formula	space group	theory	result
Pd4SbTe7	P3m1	r2SCAN	mean atomic volume 24.9 Å³ per atom
D03 TbMg₃	-	PBE	ΔH_f -0.09 eV/atom